First-principles data

| Crystal | Symmetry | Method | Result |
|---|---|---|---|
| La6P3TeS2 | C2/m | r²SCAN+rVV10 | V/N 27.9 Å^3/atom |
| CaPd₅Ga₂ intermetallic | Immm, No. 71 | DFT-r2SCAN | Ca 3d PDOS at E_F (states/eV/Ca atom) 0.17; Pd 4d PDOS at E_F (states/eV/Pd atom) 0.15; Ga 4s PDOS at E_F (states/eV/Ga atom) 0.075; Ga 4p PDOS at E_F (states/eV/Ga atom) 0.31 |
| C20H38N2O8 | P-1 | r²SCAN+rVV10 | ΔE_f -0.31 eV per atom |
| Ba₈RhPdAg₂ intermetallic | P2/m, No. 10 | DFT-r2SCAN | principal component of the electric field gradient at the silver site 2.50 ×10²¹ V/m²; quadrupole asymmetry parameter for silver 0.60 |
| thallium lead iodide (Tl₄PbI₆) | Pbam, No. 55 | r²SCAN shifted to the HSE06 gap with spin–orbit coupling | refractive index n_a at 589 nm 2.99; real part of the refractive index for E ∥ b at 589 nm 2.99; refractive index at 589 nm for light polarized along c 2.98 |
| calcium silicide (Ca₁₄Si₁₉) | R-3c, No. 167 | DFT-r2SCAN | Ca 3d PDOS at E_F (states/eV/Ca atom) 0.23; Si 3p PDOS at E_F (states/eV/Si atom) 0.13 |
| rubidium lead plutonium oxide (RbPb₂PuO₆) | R3, No. 146 | DFT-r2SCAN | magnetization M 0.00 μ_B/atom |
| silver cobalt iridium fluoride (AgCoIrF₆) | P-31c, No. 163 | r²SCAN+U | B/G 3.66; longitudinal wave velocity 3.49 km s⁻¹; shear sound velocity 1.56 km s⁻¹; Debye sound velocity v_D 1.76 km s⁻¹; Θ_D 216 K; κ_min 0.62 W/(m K) |
| CsCuPo | C2/m, No. 12 | DFT-HSE06 | calculated E_gap 0.82 eV |
| La2NiSb | Pnma | r²SCAN+rVV10 | La 5d PDOS at E_F (states/eV/La atom) 0.36; La 4f PDOS at E_F (states/eV/La atom) 0.037; Ni 3d PDOS at E_F (states/eV/Ni atom) 0.14; Sb 5s PDOS at E_F (states/eV/Sb atom) 0.005; Sb 5p PDOS at E_F (states/eV/Sb atom) 0.064 |
| CmPoBr | P4/nmm | r²SCAN+rVV10 shifted to the HSE06 gap | ordinary index n_o at 589 nm (E ⊥ c) 3.94; refractive index at 589 nm for light polarized along c 3.56 |
| C14 ZrFe₂ | P6₃/mmc, No. 194 | DFT-r2SCAN | average interband ε₂ between 800 and 2500 nm 39 |
| hafnium titanium niobium oxide (Hf₂TiNbO) | P4/mmm, No. 123 | DFT-r2SCAN | average interband ε₂ between 800 and 2500 nm 39 |
| lead bismuth oxyiodide (PbBiO₂I) | Cmcm, No. 63 | r²SCAN shifted to the HSE06 gap | direct-transition absorption onset at α = 1 × 10⁴ cm⁻¹ 3.42 eV; calculated onset energy in excess of the band gap E_g 0.59 eV; direct-transition absorption onset at α = 10 × 10⁴ cm⁻¹ 3.75 eV; direct contribution to the absorption coefficient at 589 nm 0.00 per μm; ideal solar conversion efficiency of a 0.5 micron thick PV cell without phonon-assisted absorption 1.3 % |
| UCuGe | P-6m2 | DFT-r2SCAN | ΔE_f -0.34 eV per atom |
| V₁₂CoSn₃ intermetallic | Pmmm, No. 47 | DFT-r2SCAN | principal component of the electric field gradient at the cobalt site -1.53 ×10²¹ V/m²; quadrupole asymmetry parameter for cobalt 0.56; size of the Co NMR quadrupolar coupling C_Q 15.5 MHz; highest pure quadrupole resonance frequency of cobalt 3.22 MHz |
| AmS2O9 | P-1 | DFT-r2SCAN | valence band edge splitting ΔE_v between spin channels 0.02 eV; spin splitting between the conduction band edges 0.84 eV |
| YScBrCl₂ | C2/m, No. 12 | r²SCAN+rVV10 shifted to the HSE06 gap | n_∞ 2.63; electronic contribution to the dielectric constant 6.93; RI at 589 nm 2.26; long-wavelength Δn 0.157; birefringence value (Δn) at λ = 589 nm 0.685; direct-transition absorption onset at α = 1 × 10⁴ cm⁻¹ 1.34 eV |
| Na₂Ga₂GeSe₆ | Fdd2, No. 43 | r²SCAN+rVV10 | nearest-neighbour bond length d(Ge–Se) 2.35 Å; nearest-neighbour bond length d(Ga–Se) 2.38 Å; nearest-neighbour bond length d(Na–Se) 2.91 Å |
| YNiZn₃ intermetallic | P2₁/m, No. 11 | DFT-r2SCAN | Y 4d PDOS at E_F (states/eV/Y atom) 1.20; Ni 3d PDOS at E_F (states/eV/Ni atom) 0.60; Zn 3d PDOS at E_F (states/eV/Zn atom) 0.013 |
| SrAuZn₂Ga intermetallic | I4mm, No. 107 | DFT-r2SCAN | N(E_F) with SOC 0.46 per eV per atom |
| CdSO3-II | P21/c | DFT-r2SCAN | E above hull 112 meV per atom; cohesive energy per atom 3.86 eV per atom; density 4.29 g/cm3 |
| Ba₅Te₄Se | Immm, No. 71 | r²SCAN+rVV10 | Ba 5p PDOS per atom integrated over occupied states 6.0; VBM-referenced center of mass of the occupied Ba 5p partial DOS -12.49 eV; Te 5s PDOS per atom integrated over occupied states 1.9; VBM-referenced center of mass of the occupied Te 5s partial DOS -9.27 eV; Te 5p PDOS per atom integrated over occupied states 5.4; VBM-referenced center of mass of the occupied Te 5p partial DOS -0.96 eV |
| Ag₆SeF₁₂ | R-3, No. 148 | DFT-r2SCAN | magnetization 0.082 T; spin polarization of the density of states at the Fermi level -100 % |
| lithium tantalum vanadium selenide (Li₂TaVSe₄) | P-6m2, No. 187 | DFT-r2SCAN | density of states at the Fermi level 0.16 per eV per atom |
| lanthanum yttrium nitride (La₅YN₆) | C2/m, No. 12 | r²SCAN shifted to the HSE06 gap | 589 nm refractive index along an indicatrix axis inclined at 34° to a 2.67; real part of the refractive index for E ∥ b at 589 nm 2.72; refractive index n for 589 nm light polarised at 54° to the c axis 2.73 |
| potassium yttrium cadmium chloride (KYCdCl₆) | P-31c, No. 163 | r²SCAN+rVV10 | calculated E_gap 4.94 eV |
| barium strontium iron oxide (BaSrFe₄O₈) | P-31m, No. 162 | r²SCAN+U | shear modulus 34.8 GPa; Young's modulus (Y) 93.0 GPa; negative ratio of transverse to axial strain 0.34; density 4.59 g/cm3; hydrostatic bulk modulus 94.3 GPa; universal elastic anisotropy index 0.25 |
| Ni4CBi2 | I4/mmm | DFT-r2SCAN | N(E_F) with SOC 0.54 per eV per atom |
| C7H5O2Cl | P-1 | r²SCAN+rVV10 shifted to the HSE06 gap | n_∞ 1.82; electronic contribution to the dielectric constant 3.30; RI at 589 nm 1.88; long-wavelength Δn 0.544; birefringence value (Δn) at λ = 589 nm 0.626; constringence 18 |
| PdInBi₃ intermetallic | C2/m, No. 12 | r²SCAN+rVV10 | V/N 27.3 Å^3/atom |
| MoMnNi₁₄ intermetallic | P4/mmm, No. 123 | DFT-r2SCAN | V/N 11.0 Å^3/atom |